We ran r2SCAN on GaN containing 10^15.6 Mg atoms/cm³, grown at 750 °C and anion richness 1 (0 = anion-poor, 1 = anion-rich) and found that its E_F(300 K) is 0.268 eV.
We ran r2SCAN+D4 on the bismuth aluminum oxide BiAl3O6 in P-3, trigonal and found that its net spin moment is 0.00 μB/atom.
When RbSnTeCl in Pmn21, orthorhombic is calculated with HSE, the formation energy is -1.15 eV per atom.
When RbSiF5 in Pnma, orthorhombic is calculated with r²SCAN, the ρ_calc is 3.41 g/cm^3 and the cohesive energy per atom is 4.80 eV per atom.